Simulation summary

HSE06 gives Co2Pt7 in Fmmm, no. 69 a density of states N(E) averaged over approximately EF ± 0.2 eV of 0.464 states/eV per atom, a spin polarization near EF of 2.21 % and a max. atomic spin moment ms of 2.513 μB.
r²SCAN predicts that MgCdZn2Te4 in I-4m2, no. 119 has a density of states N(E) averaged over approximately EF ± 0.2 eV of 0.402 states/eV per atom.